Task: estimate the r2SCAN+rVV10 result for polar o-Hf$_{0.5}$Zr$_{0.5}$O$_2$ with 12.5% of the cations replaced by Y and 3.12% of the O sites left vacant as compensation (clamped to the polar phase's (111) plane at -2% biaxial strain, in its own lowest orientation, one quasi-random Hf14Zr14Y4O62 cell).
Answer: ECN(O) 3.4 and mean interatomic distance from O to its bonded neighbors 2.136 Å